Calculated properties

orthorhombic copper dioxide in Pnnm, no. 58
functional: r2SCAN+U
computed band gap: 0.98 eV

monoclinic AgTcO(AsO<sub>4</sub>) in C2/c, no. 15
functional: r2SCAN
computed band gap: 1.18 eV